{"formula": "CaNi₄Ge₂", "sg": "P4₂/mnm", "xc": "r²SCAN", "calcium electric field gradient (Vzz) [×10²¹ V/m²]": -0.94, "EFG asymmetry parameter η at the Ca site": 0.14, "magnitude of the Ca quadrupole coupling constant [MHz]": 0.927, "highest Ca NQR frequency [MHz]": 0.198, "nickel electric field gradient (Vzz) [×10²¹ V/m²]": 1.07, "EFG asymmetry parameter η at the Ni site": 0.64}
{"formula": "Cs₂Cu₃IrF₁₂", "sg": "R-3m", "xc": "r2SCAN shifted to the HSE06 gap", "static refractive index n(0)": 1.64, "electronic part of the relative permittivity (εel)": 2.68, "n at 589 nm": 1.76, "birefringence in the long-wavelength limit": 0.060, "refractive-index anisotropy at 589 nm": 0.195, "optical absorption edge at 1 μm⁻¹ (direct transitions only) [eV]": 2.20}
{"formula": "La₃Rh₂PtIn₃", "sg": "P-62m", "xc": "r²SCAN", "mean interband ε″ (800–2500 nm)": 36}
{"formula": "Ca₃ZnAl₃", "sg": "C2/m", "xc": "r²SCAN", "reflectance at 450 nm [%]": 53, "reflectance at 550 nm [%]": 57, "reflectance at 633 nm [%]": 62, "reflectance at 650 nm [%]": 62}
{"formula": "MgHfPdCu", "sg": "F-43m", "xc": "r²SCAN", "avg. Bader charge (Mg) [e]": 1.57, "avg. Bader charge (Hf) [e]": 1.55, "avg. Bader charge (Pd) [e]": -1.94, "avg. Bader charge (Cu) [e]": -1.18}
{"formula": "KLa(NH2)4", "sg": "C2/c", "xc": "r²SCAN", "electron occupation of the 3p subshell per potassium atom": 6.0, "occupied K 3p band center relative to the valence band maximum [eV]": -12.74, "electron occupation of the 5d subshell per lanthanum atom": 1.2, "occupied La 5d band center relative to the valence band maximum [eV]": -2.22, "electron occupation of the 4f subshell per lanthanum atom": 0.2, "occupied La 4f band center relative to the valence band maximum [eV]": -1.22}
{"formula": "Ag2NbF8", "sg": "C2/m", "xc": "r2SCAN+rVV10", "relative change in magnetic moment per unit volumetric strain, (dM/M)/(dV/V)": 0.14, "bulk modulus −V(∂P/∂V) [GPa]": 40.2}
{"formula": "Ba₂Ag₄ZnIn₃", "sg": "P-4m2", "xc": "r²SCAN", "reflectance at 450 nm [%]": 62, "reflectance at 550 nm [%]": 70, "reflectance at 633 nm [%]": 67, "reflectance at 650 nm [%]": 68}
{"formula": "Sr₂ZnIn", "sg": "P4/mmm", "xc": "r²SCAN", "unscreened intraband plasma energy [eV]": 4.70, "minimum unscreened ħω_p over polarizations [eV]": 3.73, "lowest-energy plasmon [eV]": 10.09, "localised surface plasmon Q factor (−ε1/ε2) for 633 nm light": 0.49, "absorptance averaged over the solar spectrum in the opaque limit [%]": 34, "light transmittance τv of a 10 nm layer [%]": 34}
{"formula": "CrTi₂Te₆", "sg": "P-3m1", "xc": "r2SCAN+rVV10", "calculated band gap with SOC [eV]": 0.00}
{"formula": "RbNiInCl6", "sg": "P312", "xc": "r2SCAN+U+rVV10", "magnetisation μ0M [T]": 0.091}
{"formula": "Na3LiCe2S6", "sg": "C2/m", "xc": "r2SCAN shifted to the HSE06 gap", "RI (λ = 589 nm, ⊥ ab plane)": 2.43, "RI at 589 nm (along b)": 2.73, "refractive index na at 589 nm": 2.75}